We ran PBEsol on HSE06 geometries on a defect pair of a substitutional P impurity at the N site and a N vacancy in wurtzite gallium nitride in #186 (charge 0, spin 1/2, about Cs symmetry, nucleus: Ga with 3 N at 1.96 to 1.97 Å and 1 Ga at 2.65 Å, 3.2 Å from the atom with the most spin) (remark: the isotropic part lacks core polarization) and found that its gallium-69 contact hyperfine constant is 470 MHz and its ⁶⁹Ga anisotropic hyperfine parameter b (A∥ = a + 2b) is 23.7 MHz.